{"compound": "orthorhombic MgO3Zn2", "space_group": "Pmn21", "system": "neutral antisite Zn on the Mg sublattice (Zn_{Mg}), 48-site supercell, all Δμ = 0 relative to the elemental phases", "method": "DFT-LDA", "remark": "doubtful: it includes the strain energy of another functional's geometry", "ΔE_f [eV]": 2.12}
{"compound": "tetragonal Bi2Pd9Zn", "space_group": "P4/mmm", "system": "Cd atom occupying a Pd lattice site (Cd_{Pd}) (site 4 of 4), 5.56% Cd-doped", "method": "HSE06 hybrid DFT", "DOS within ~0.4 eV of E_F [states/eV per atom]": 0.271}
{"compound": "Mo4P3As5", "space_group": "Cm", "system": "Se substituting for As (site 3 of 5), 1 in 15", "method": "rev-vdW-DF2", "DOS within ~0.4 eV of E_F [states/eV per atom]": 0.393}
{"compound": "orthorhombic Ag2IrZn8", "space_group": "Immm", "system": "Au atom occupying an Ag lattice site (Au_{Ag}), sublattice concentration 1/8", "method": "r2SCAN meta-GGA", "ΔE_sub [eV]": -0.67}
{"compound": "Y5RuCu4", "space_group": "P4/mmm", "system": "(110) surface, 7.2 Å film", "method": "r2SCAN meta-GGA", "surface formation energy [J/m^2]": 1.29}
{"compound": "HfZr5Ga2O2", "space_group": "Amm2", "method": "SOGGA", "volume [A^3/atom]": 16.3}
{"compound": "SnSi7Ge8", "space_group": "P-42m", "system": "neutral Si vacancy (site 4 of 4), 32-atom cell", "method": "HSE06 hybrid DFT", "calculated E_gap (HOMO-LUMO) [eV]": 0.000}
{"compound": "hexagonal MoN3Ta2", "space_group": "P-6m2", "method": "DFT (PBEsol)", "lowest zone-centre optic mode frequency (negative when imaginary) [1/cm]": 121.3}
{"compound": "Y4PdAg2Ga", "space_group": "R-3m", "method": "PET-OMAD-S (machine-learned potential)", "elastic modulus C44 [GPa]": 28.08, "Poisson's ratio (Voigt–Reuss–Hill average)": 0.331, "polycrystalline longitudinal sound velocity [km s⁻¹]": 4.064, "v_t (polycrystal) [km s⁻¹]": 2.041, "elastic-constant Debye temperature T_D [K]": 242.7}
{"compound": "monoclinic Cu6S4Se3TeV2", "space_group": "Cm", "method": "SCAN0", "remark": "doubtful: it includes the strain energy of another functional's geometry", "mixing energy relative to Cu3VS2Te2 and Cu3VS2Se2 in the Cmm2 structure [meV per atom]": 0.088}
{"compound": "orthorhombic NiRb2S2", "space_group": "Immm", "method": "PET-OMat-S (machine-learned potential)", "enthalpy of formation [eV/atom]": -0.82}
{"compound": "trigonal silver aluminum diselenide (AgAlSe2)", "space_group": "P3m1", "system": "(11-20) surface, d_slab = 7.4 Å", "method": "r2SCAN meta-GGA", "surface formation energy [J/m^2]": -0.02}
{"compound": "monoclinic IrRhW (010) surface", "space_group": "P21/m", "system": "d_slab = 10.8 Å", "method": "r2SCAN meta-GGA", "surface formation energy [J/m^2]": 2.75}
{"compound": "tetragonal germanium oxide (GeO2)", "space_group": "I4/m", "system": "vanadium atom occupying a Ge lattice site, 25% V-doped", "method": "r²SCAN50", "remark": "doubtful", "calculated widest gap in the density of states around E_F [eV]": 6.096, "measured": "undoped GeO2 (rutile, P42/mnm): band gap = 4.6 eV"}
{"compound": "monoclinic PdV5 (010) surface", "space_group": "C2/m", "system": "d_slab = 9.1 Å", "method": "HSE06 hybrid DFT", "DOS within ~0.2 eV of E_F [states/eV per atom]": 0.751}
{"compound": "monoclinic CGe3Sn", "space_group": "Cm", "method": "PET-OMAD-S (machine-learned potential)", "v_t (polycrystal) [km s⁻¹]": 2.594, "elastic-constant Debye temperature T_D [K]": 319.7}